Simulation summary

zinc-blende Ge0.5Si0.5, Mg_i center, ordered cell, defect charge +2, defect density 1e20 cm⁻³, scattering by free carriers not included
functional: r2SCAN + T-matrix and Boltzmann transport
remark: this method missed its lab check on dopants that give free carriers; the real, disordered material conducts heat much less well
LTC at 300 K with the defect modelled as massless and altering only the interatomic force constants: 92.9 W/m·K

4H-SiC [P63mc], interstitial Mn, 4H polytype, charge +1, no free-carrier scattering, 1e20 defects/cm³, averaged over directions
functional: HSE06 (partly with r2SCAN force constants) + T-matrix and Boltzmann transport
remark: the same calculation in r2SCAN missed its lab check on dopants that give free carriers; the defect's scattering is probably a little low
300 K lattice thermal conductivity with phonon MFPs boundary-limited to 20 nm: 25.3 W/m·K
300 K lattice thermal conductivity with phonon MFPs boundary-limited to 100 nm: 55.8 W/m·K
300 K lattice thermal conductivity with phonon MFPs boundary-limited to 1000 nm: 112 W/m·K

zinc-blende BN
functional: r2SCAN + Boltzmann transport (3- and 4-phonon and isotope scattering)
remark: only informally compared with measurements
300 K lattice thermal conductivity with phonon MFPs boundary-limited to 20 nm: 67.3 W/m·K
300 K lattice thermal conductivity with phonon MFPs boundary-limited to 100 nm: 215 W/m·K
300 K lattice thermal conductivity with phonon MFPs boundary-limited to 1000 nm: 534 W/m·K

3C-GaP, In_Ga center, electrically neutral, 1x10^20 defects/cc
functional: HSE06 (partly with r2SCAN force constants) + T-matrix and Boltzmann transport
remark: the same calculation in r2SCAN missed its lab check
lattice thermal conductivity κ_L at 300 K in the mass-only approximation for defect scattering: 66.2 W/m·K
lattice thermal conductivity κ_L at 300 K including only the force-constant perturbation of the defect: 92.9 W/m·K

zinc-blende InP [F-43m], N on P's site, neutral, 1e20 defects/cm³
functional: HSE06 (partly with r2SCAN force constants) + T-matrix and Boltzmann transport
remark: the same calculation in r2SCAN missed its lab check
lattice thermal conductivity κ_L at 300 K in the mass-only approximation for defect scattering: 68.5 W/m·K
lattice thermal conductivity κ_L at 300 K including only the force-constant perturbation of the defect: 47.4 W/m·K

cubic In2O3, Ti_In center, In(C2) site, q = +1, without phonon-carrier scattering, n_def = 1e20 cm⁻³
functional: HSE06 (partly with r2SCAN force constants) + T-matrix and Boltzmann transport
remark: the same calculation in r2SCAN missed its lab check on dopants that give free carriers; the defect's scattering is probably a little low
300 K lattice thermal conductivity with phonon MFPs boundary-limited to 20 nm: 3.58 W/m·K
300 K lattice thermal conductivity with phonon MFPs boundary-limited to 100 nm: 5.86 W/m·K
300 K lattice thermal conductivity with phonon MFPs boundary-limited to 1000 nm: 9.72 W/m·K

α-Ga2O3 [R-3c], As_O center, charge state -1, free-carrier scattering neglected, directionally averaged
functional: PBEsol (partly with r2SCAN force constants) + T-matrix and Boltzmann transport
remark: the same calculation in r2SCAN missed its lab check on dopants that give free carriers; the defect's scattering is probably a little low
κ_L at 300 K with 1 × 10¹⁷ defects/cm³: 15.2 W/m·K
phononic thermal conductivity at 300 K with 1 × 10¹⁸ defects per cubic centimeter: 15.2 W/m·K
κ_L at 300 K with 1 × 10¹⁹ defects/cm³: 14.4 W/m·K
lattice thermal conductivity at 300 K for a defect concentration of 1 × 10²⁰ cm⁻³: 10.7 W/m·K
lattice thermal conductivity at 300 K for a defect concentration of 1 × 10²¹ cm⁻³: 5.28 W/m·K

zinc-blende GaAs, Co_Ga center, defect conc. 1E20/cm3, q = -1, 3 unpaired e⁻, excl. free-carrier scattering
functional: HSE06 (partly with r2SCAN force constants) + T-matrix and Boltzmann transport
remark: the same calculation in r2SCAN missed its lab check on dopants that give free carriers; the defect's scattering is probably a little low; leaves out scattering by the defect's spin or reorientation; the change in the bonds probably reaches beyond the atoms calculated
lattice thermal conductivity κ_L at 300 K including only the force-constant perturbation of the defect: 40.7 W/m·K

rutile SnO2 [P4_2/mnm], Sb_Sn center, charge state +1, free-carrier scattering neglected, directionally averaged
functional: HSE06 (partly with r2SCAN force constants) + T-matrix and Boltzmann transport
remark: the same calculation in r2SCAN missed its lab check on dopants that give free carriers; the defect's scattering is probably a little low
κ_L at 300 K with 1 × 10¹⁷ defects/cm³: 47.7 W/m·K
phononic thermal conductivity at 300 K with 1 × 10¹⁸ defects per cubic centimeter: 47.7 W/m·K
κ_L at 300 K with 1 × 10¹⁹ defects/cm³: 47.5 W/m·K
lattice thermal conductivity at 300 K for a defect concentration of 1 × 10²⁰ cm⁻³: 45.7 W/m·K
lattice thermal conductivity at 300 K for a defect concentration of 1 × 10²¹ cm⁻³: 35.8 W/m·K

wurtzite ZnO [P6_3mc], In_Zn center, +1 charge state, 1 × 10²⁰ defects per cm³, excluding scattering by free carriers, isotropic average
functional: HSE06 (partly with r2SCAN force constants) + T-matrix and Boltzmann transport
remark: the same calculation in r2SCAN missed its lab check on dopants that give free carriers
lattice thermal conductivity κ_L at 300 K in the mass-only approximation for defect scattering: 46.1 W/m·K

alpha-Ge, P_Ge center, +1 charge state, excluding phonon scattering by free carriers
functional: HSE06 (partly with r2SCAN force constants) + T-matrix and Boltzmann transport
remark: the same calculation in r2SCAN missed its lab check on dopants that give free carriers
κ_L at 300 K with 1 × 10¹⁷ defects/cm³: 66.5 W/m·K
phononic thermal conductivity at 300 K with 1 × 10¹⁸ defects per cubic centimeter: 66.4 W/m·K
κ_L at 300 K with 1 × 10¹⁹ defects/cm³: 65.4 W/m·K
lattice thermal conductivity at 300 K for a defect concentration of 1 × 10²⁰ cm⁻³: 58.3 W/m·K
lattice thermal conductivity at 300 K for a defect concentration of 1 × 10²¹ cm⁻³: 37.9 W/m·K

wurtzite AlN, C_Al center, charge state +1, free-carrier scattering neglected, directionally averaged
functional: PBEsol (partly with r2SCAN force constants) + T-matrix and Boltzmann transport
remark: the same calculation in r2SCAN missed its lab check on dopants that give free carriers; the defect's scattering is probably a little low
κ_L at 300 K with 1 × 10¹⁷ defects/cm³: 312 W/m·K
phononic thermal conductivity at 300 K with 1 × 10¹⁸ defects per cubic centimeter: 311 W/m·K
κ_L at 300 K with 1 × 10¹⁹ defects/cm³: 295 W/m·K
lattice thermal conductivity at 300 K for a defect concentration of 1 × 10²⁰ cm⁻³: 217 W/m·K
lattice thermal conductivity at 300 K for a defect concentration of 1 × 10²¹ cm⁻³: 105 W/m·K

wurtzite GaN, Ru_Ga center, defects of charge +1 at 1 × 10²⁰ cm⁻³, no scattering by free electrons or holes
functional: HSE06 (partly with r2SCAN force constants) + T-matrix and Boltzmann transport
remark: the same calculation in r2SCAN missed its lab check on dopants that give free carriers; the defect's scattering is probably a little low; from a small supercell, whose images affect the defect strongly
lattice thermal conductivity perpendicular to the c axis at 300 K: 154 W/m·K
κ_ph(300 K) along c: 140 W/m·K

α-Al2O3 [R-3c], Hf on Al's site, charge +1, no free-carrier scattering, 1e20 defects/cm³
functional: PBEsol (partly with r2SCAN force constants) + T-matrix and Boltzmann transport
remark: the same calculation in r2SCAN missed its lab check on dopants that give free carriers; the defect's scattering is probably a little low; may not be converged in the phonon mesh
lattice thermal conductivity perpendicular to the c axis at 300 K: 24.8 W/m·K
κ_ph(300 K) along c: 25.0 W/m·K

zinc-blende GaSb [F-43m]
functional: HSE06 (partly with r2SCAN force constants) + Boltzmann transport (3- and 4-phonon and isotope scattering)
remark: only informally compared with measurements
300 K lattice thermal conductivity with phonon MFPs boundary-limited to 20 nm: 4.85 W/m·K
300 K lattice thermal conductivity with phonon MFPs boundary-limited to 100 nm: 11.8 W/m·K
300 K lattice thermal conductivity with phonon MFPs boundary-limited to 1000 nm: 25.7 W/m·K

rhombohedral GaInZnO4 [R3m], Hf_Zn center, ordered cell, q = +2, no phonon-electron scattering, n_def = 1e20 cm⁻³, isotropic average
functional: r2SCAN + T-matrix and Boltzmann transport
remark: this method missed its lab check on dopants that give free carriers; the defect's scattering is probably a little low; the real, disordered material conducts heat much less well
lattice thermal conductivity κ_L at 300 K including only the force-constant perturbation of the defect: 22.4 W/m·K

c-BP, Sn_B center, defects of charge +1 at 1 × 10²⁰ cm⁻³, no scattering by free electrons or holes
functional: HSE06 (partly with r2SCAN force constants) + T-matrix and Boltzmann transport
remark: the same calculation in r2SCAN missed its lab check on dopants that give free carriers; from a small supercell, whose images affect the defect strongly
lattice thermal conductivity κ_L at 300 K in the mass-only approximation for defect scattering: 149 W/m·K
lattice thermal conductivity κ_L at 300 K including only the force-constant perturbation of the defect: 295 W/m·K

beta-Si3N4, Mn_Si center, defect conc. 1E20/cm3, q = -2, 5 unpaired e⁻, excl. free-carrier scattering
functional: HSE06 (partly with r2SCAN force constants) + T-matrix and Boltzmann transport
remark: the same calculation in r2SCAN missed its lab check on dopants that give free carriers; the defect's scattering is probably a little low; leaves out scattering by the defect's spin or reorientation; may not be converged in the phonon mesh; this method makes the pure crystal's conductivity far too high
lattice thermal conductivity perpendicular to the c axis at 300 K: 59.2 W/m·K
κ_ph(300 K) along c: 103 W/m·K

C [Fd-3m], I on C's site, charge +1, no free-carrier scattering, 1e20 defects/cm³
functional: r2SCAN + T-matrix and Boltzmann transport
remark: this method missed its lab check on dopants that give free carriers
300 K lattice thermal conductivity with phonon MFPs boundary-limited to 20 nm: 56.6 W/m·K
300 K lattice thermal conductivity with phonon MFPs boundary-limited to 100 nm: 132 W/m·K
300 K lattice thermal conductivity with phonon MFPs boundary-limited to 1000 nm: 210 W/m·K

cubic AlAs, Mo_Al center, defect conc. 1E20/cm3, q = +1, 2 unpaired e⁻, excl. free-carrier scattering
functional: PBEsol (partly with r2SCAN force constants) + T-matrix and Boltzmann transport
remark: the same calculation in r2SCAN missed its lab check on dopants that give free carriers; the defect's scattering is probably a little low; leaves out scattering by the defect's spin or reorientation
lattice thermal conductivity κ_L at 300 K including only the force-constant perturbation of the defect: 45.7 W/m·K

monoclinic HfO2, H_i center, charge state -1, free-carrier scattering neglected, directionally averaged
functional: HSE06 (partly with r2SCAN force constants) + T-matrix and Boltzmann transport
remark: the same calculation in r2SCAN missed its lab check on dopants that give free carriers; the defect's scattering is probably a little low; the host's anharmonic force constants fit less well than usual
κ_L at 300 K with 1 × 10¹⁷ defects/cm³: 13.1 W/m·K
phononic thermal conductivity at 300 K with 1 × 10¹⁸ defects per cubic centimeter: 13.0 W/m·K
κ_L at 300 K with 1 × 10¹⁹ defects/cm³: 12.8 W/m·K
lattice thermal conductivity at 300 K for a defect concentration of 1 × 10²⁰ cm⁻³: 11.3 W/m·K
lattice thermal conductivity at 300 K for a defect concentration of 1 × 10²¹ cm⁻³: 6.92 W/m·K

B1 MgO, Co_Mg center, +1 charge state, excluding phonon scattering by free carriers
functional: PBEsol (partly with r2SCAN force constants) + T-matrix and Boltzmann transport
remark: the same calculation in r2SCAN missed its lab check on dopants that give free carriers; the defect's scattering is probably a little low
κ_L at 300 K with 1 × 10¹⁷ defects/cm³: 54.2 W/m·K
phononic thermal conductivity at 300 K with 1 × 10¹⁸ defects per cubic centimeter: 54.1 W/m·K
κ_L at 300 K with 1 × 10¹⁹ defects/cm³: 53.2 W/m·K
lattice thermal conductivity at 300 K for a defect concentration of 1 × 10²⁰ cm⁻³: 46.5 W/m·K
lattice thermal conductivity at 300 K for a defect concentration of 1 × 10²¹ cm⁻³: 27.8 W/m·K